{"compound": "ThFe5", "space_group": "P6/mmm", "method": "r²SCAN", "formation energy [eV per atom]": 0.02}
{"compound": "Be2AuAlTe4", "space_group": "I-42m", "method": "HSE06+D3", "formation energy [eV per atom]": -0.34}
{"compound": "SrScSb", "space_group": "I4/mmm", "method": "r²SCAN", "formation energy [eV per atom]": -0.98}
{"compound": "Zr₁₃Pd₁₁Cu₂Pb₁₃", "space_group": "R3", "method": "r²SCAN", "formation energy [eV per atom]": -0.55}
{"compound": "Pt₃SnBi₂", "space_group": "P6₃/mmc", "method": "r2SCAN+rVV10", "formation energy [eV per atom]": -0.36}
{"compound": "VO2F", "space_group": "P3121", "method": "r2SCAN+U", "formation energy [eV per atom]": -2.46}
{"compound": "orthorhombic barium metasilicate", "method": "r2SCAN+rVV10", "formation energy [eV per atom]": -3.27, "measured": "formation enthalpy = -1623.6 kJ/mol, or -3.3655 eV/atom (298 K)"}
{"compound": "RbKSn2", "space_group": "I41/acd", "method": "r2SCAN+rVV10", "formation energy [eV per atom]": -0.38}